Calculated properties

Compound & Symmetry & Theory & Ca 3d projected DOS at the Fermi level (states/eV per Ca atom) & Y 4d projected DOS at the Fermi level (states/eV per Y atom) & Ir 5d projected DOS at the Fermi level (states/eV per Ir atom) \\
\hline
CaY2Ir2 & P4/mbm & r2SCAN & 0.25 & 0.44 & 0.34 \\